First-principles data

The band of the bend of OH bonded to two Hf (the 2nd highest in wavenumber of 5 such; one mode per cell) at the reacting site before the step O-HfCl3* + H2O → O-HfCl2(OH)* + HCl (earlier: HfCl4 binds at O-H and loses Cl as HCl) on amorphous HfO2 slab bearing 6.7 OH per square nanometer of surface (computational cell 1.2 nm² in area) was studied in GGA-PBEsol (remark: such values missed their lab check in r2SCAN+rVV10; one small patch, and a learned potential made the glass), where its vibrational frequency in the harmonic approximation equals 958 1/cm.
the reactant complex of the gas-phase abstraction Ti(CH3)2Cp2 + H → Ti(CH2)(CH3)Cp2 + H2 (spin-1/2 state) was studied in r2SCAN-D4//ωB97X-D3(BJ) (remark: not checked against measurements), where its enthalpy relative to the separated reactants at 298 K equals -2.2 kJ mol⁻¹.
RuSi (space group Pm-3m) ((100) equi-biaxial tensile straining with free Poisson relaxation perpendicular to the plane) was studied in r2SCAN meta-GGA (remark: past the first instability in r2SCAN), where its true stress averaged over the two in-plane directions at ε_biax = 8% equals 34.6 GPa, its true stress averaged over the two in-plane directions at ε_biax = 10% equals 39.1 GPa, its true stress averaged over the two in-plane directions at ε_biax = 12% equals 42.1 GPa, its true stress averaged over the two in-plane directions at ε_biax = 14% equals 43.1 GPa and its true stress averaged over the two in-plane directions at ε_biax = 16% equals 41.5 GPa.
Ru(Me-amd)2(CO)2 adsorbed on Al-terminated RuAl(100) precovered with 22.3 Ru per nm² (1.61 nm² cell, Me-amd: N,N'-dimethylacetamidinate) was studied in rev-vdW-DF2 (remark: an adsorbed state may be short-lived; the search may have missed a lower arrangement of the layer), where its shortest bond between an Ru atom of the adsorbate and an Ru atom of the surface equals 2.81 Å, its shortest N–Ru bond length between adsorbate and surface equals 2.03 Å, its shortest C–Ru bond length between adsorbate and surface equals 2.00 Å, its maximum Ru–N bond distance in the adsorbate equals 2.24 Å, its maximum C–N bond distance in the adsorbate equals 1.49 Å and its maximum Ru–C bond distance in the adsorbate equals 2.29 Å.
Within r2SCAN+rVV10//rev-vdW-DF2, the reaction SiH2Cl2* → SiHCl2* + H* on Co/Si-terminated CoSi(100) precovered with 1.9 (Cp) per nm² (slab area 1.56 × 10⁻¹⁴ cm² per cell) (remark: the same calculation in rev-vdW-DF2 missed its lab check on clean surfaces' barriers; the slab's lower magnetic state isn't used; the clean surface's value is doubtful; the clean surface's cell may differ in width) is found to have a transition-state destabilization relative to the clean surface, both energies referenced to the gas (positive = less stable) of -0.24 eV.
Ni replacing La in hexagonal La2O3 (space group P-3m1) (charge -2, spin 1/2, about C1 symmetry, nucleus: O with 4 La at 2.32 to 2.69 Å, 3.36 Å from the atom with the most spin) was studied in HSE06 hybrid DFT, where its isotropic part of the ¹⁷O hyperfine tensor equals -3.13 MHz, its uniaxial hyperfine constant b of the oxygen-17 nucleus (A∥ = a + 2b) equals -1.66 MHz, its ¹⁷O quadrupole coupling constant equals -1.39 MHz, its quadrupolar asymmetry parameter ηQ equals 0.09, its N↑ − N↓ in the atom's Voronoi cell equals 0.010 electrons and its net p-electron spin within the atom's projector augmented-wave sphere equals 0.007 electrons.
Within r2SCAN meta-GGA, an Zr atom inserted into amorphous Zr41Si11N48 (initially placed in the largest voids and relaxed, averaged over sites) (remark: a learned potential made the glass) is found to have a Bader charge of Zr at the transition state of the easiest hop of 1.71 e, a Zr Bader volume in the transition state for the lowest-barrier migration hop of 15.0 Å^3, an on-site magnetic moment of zirconium at the saddle point of the lowest-activation-energy hop of 0 Bohr magnetons and a minimum Zr–neighbour separation at the saddle point of the most facile hop of 2.12 Å.
Within harmonic transition-state theory on r2SCAN+rVV10//rev-vdW-DF2, the reaction Co(Me-amd)2* + O* → Co(Me-amd)* + CH3NC(CH3)(O)NCH3* on Co(0001) (Me-amd: N,N'-dimethylacetamidinate) (remark: the same calculation in rev-vdW-DF2 missed its lab check on barriers; its magnetic state may differ from rev-vdW-DF2's; the saddle has no imaginary mode on a rigid slab; the barrier may be too low, as DFT didn't follow the whole path; DFT didn't follow the whole path) is found to have a log₁₀(k1/s⁻¹), forward step, per site with θ = 1 for each adsorbed reactant, T = 200 °C of 0.6, a log₁₀(k1/s⁻¹), forward step, per site with θ = 1 for each adsorbed reactant, T = 300 °C of 2.9 and a log₁₀(k1/s⁻¹), forward step, per site with θ = 1 for each adsorbed reactant, T = 400 °C of 4.5.
gaseous SiH2IOC(CH3)(O) was studied in ωB97X-D3(BJ), where its molecular dipole moment equals 2.47 D.
An O atom (bonded to 3 Ga; 3.96 Å from the defect) at an O vacancy (charge 0; the missing O was bonded to 1 In and 2 Ga; nearest metals Ga at 1.3 Å, Ga at 1.4 Å, In at 2.6 Å, Ga at 3.3 Å and In at 3.7 Å) in non-crystalline In-Ga oxide of metal composition In:Ga = 1:5 was studied in HSE06 on r2SCAN geometries (remark: such values missed their lab check; a learned potential made the glass), where its C_Q(¹⁷O) equals 5.79 MHz.
Within PBEsol on HSE06 geometries, S replacing O next to interstitial Na in quartz (O2Si) (space group P3221) (charge 0, spin 1/2, about C1 symmetry, nucleus: Na with 5 O at 2.17 to 2.59 Å and 1 S at 2.69 Å, part of the defect, 2.85 Å from the atom with the most spin) is found to have an e²qQ/h for ²³Na of -4.78 MHz and a N↑ − N↓ in the atom's Voronoi cell of 0.003 electrons.
a Ru self-adatom on Ru(0001) in the presence of 0.25 ML I was studied in RPBE (remark: the same calculation in r2SCAN+rVV10 missed its lab check on metal adatoms; functionals disagree on its spin; the added element's arrangement is assumed), where its atomic adsorption energy with respect to the isolated atom (negative means binding) equals -4.285 eV.
Within rev-vdW-DF2, the reaction Ir(EtCp)(cod)* + O* → Ir(cyclo[CCH2CH2CHCHCH2CH2CH])(EtCp)* + OH* on Ir(211) (cod: 1,5-cyclooctadiene) (remark: this method missed its lab check; an adsorbate's ring lies on the surface, and has nearly left its metal; the barrier may be far too high, as the path may not begin at the reactant's lowest pose) is found to have a barrier height from the separately adsorbed reactants of 1.01 eV.
Within r2SCAN with semicore states, an O atom (bonded to 1 Ga and 3 Zn at 1.78 to 2.10 Å) in amorphous Ga-Zn oxide (Ga:Zn = 1:1) (defect-free, quenched sample 6) (remark: such values missed their lab check; a learned potential made the glass) is found to have a C_Q(¹⁷O) of -2.42 MHz.
Within r2SCAN + T-matrix and Boltzmann transport, Ca on C's site in 4H-SiC (space group P63mc) (4H polytype, hexagonal (h) C site, charge +2, Ca relaxed off the site, no free-carrier scattering, 1e20 defects/cm³, averaged over directions) (remark: this method missed its lab check on dopants that give free carriers; may not be converged in the phonon mesh; rough, as its electronic state depends on the k-points) is found to have a lattice thermal conductivity at room temperature with defect scattering from the mass difference only of 298 W/mK.
an adsorbed B monomer on the clean (001) surface of beta-Mo2N was studied in r2SCAN+rVV10 (remark: this method missed its lab check on barriers; the slab's magnetism may be an artefact), where its Ed (hopping, easiest direction) equals 2.566 eV.
NH2NH(ads) on N(CH3)2-precovered Mo(110) with a N(CH3)2 areal density of 2.7 × 10^14 cm⁻² (slab area 1.12 × 10⁻¹⁴ cm² per cell) was studied in rev-vdW-DF2, where its shortest N–Mo bond length between adsorbate and surface equals 2.15 Å, its d(N–H) in the adsorbate equals 1.03 Å and its nitrogen–nitrogen bond length in the adsorbate equals 1.46 Å.
Within optB88-vdW//rev-vdW-DF2, CH3O* on Rh(111) at an acac precoverage of 1.3 nm⁻² (1.57 nm² cell, acac: acetylacetonate) (remark: the same calculation in rev-vdW-DF2 missed its lab check on clean surfaces; the clean surface's cell may differ in width) is found to have an adsorption energy relative to that on the clean surface (positive = destabilized) of -0.04 eV.
Within HSE06-D3(BJ)//r2SCAN+rVV10, the etch step F(g) → F (on the site's own Sn), with none of the surface's bonds parted (the first reaction of F• near the Sn-Si back bond of (*Si)2SnF2; once the site has reacted with 1 F2; Sn in place of the reacting Si atom) on Si(100)-(2×1), with one F on each dimer atom (1.18 nm² cell) (remark: this method missed its lab check on barriers; a barrierless path may exist; another bond may react more easily; its electronic state is in doubt; semilocal DFT tends to lower or remove radicals' barriers; the etchant has already bound at the start; the saddle may be that of another motion) is found to have an activation barrier from the start of the path of 0.09 eV and an ETS − E_separated reactants of -2.54 eV.
Ga diffusing interstitially in fluorite CaF2 (path: the lowest for long-range travel, charge +3) was studied in HSE06 hybrid DFT (remark: depends on the cell's size; not checked against measurements), where its lowest principal value of the migration dipole tensor, P_saddle − ⟨P_ground⟩ with the ground state averaged over its orientations (positive when it dilates the lattice) equals 0.2 eV, its second-largest eigenvalue of the migration dipole tensor P_sad − ⟨Pgs⟩, ground state averaged over its orientations, positive sign for dilation equals 2.0 eV and its max. principal value of the migration dipole tensor, transition state minus orientational average of the ground state (> 0 for expansion) equals 19.6 eV.
The reaction In* + PEt3(g) → In(PEt3)* at a top In atom (originally bonded to 6 F) on InF3(01-12) (1.17 nm² cell) was studied in HSE06-D3(BJ)//r2SCAN+rVV10 (remark: not checked against measurements), where its ligand uptake energy (negative = exothermic) equals -1.72 eV.
The etch step *Al + *OH + HCl(g) → *Al-Cl + H2O(g) (HCl turning OH into H2O; once the site has reacted with 1 HCl) on clean alpha-Al2O3 (1-102) (simulation box with 1.22 nm² in-plane area) was studied in r2SCAN+rVV10, where its zero-point energy correction to the adsorption energy prior to reaction equals 0.06 eV and its ΔE_ZPE (separated reactants → separated products) equals 0.01 eV.
Within RPBE, a Si dangling bond (backed by three N) near the interface of Si3N4 on the polar faces of Al0.25Ga0.75N (1.0 Å into the amorphous Si3N4 from interface 2, the N face, (000-1), of Al0.25Ga0.75N against Si3N4, total charge 0, reaction: Si-H + HF → Si-F + H2) (remark: one path at one site in one model; not checked against measurements) is found to have an ETS − EIS of 1.82 eV, a reverse reaction barrier of 1.49 eV and a reaction energy (negative = exothermic) of 0.33 eV.
Within ωB97M-V//r2SCAN+rVV10, the etch reaction AlF3(s) + 3 CH3COOH(g) → Al(CH3COO)3(g) + 3 HF(g) of bulk AlF3 (space group R-3c) (remark: only r2SCAN+rVV10 has a lab check's verdict) is found to have an overall reaction energy per atom removed of 2.83 eV.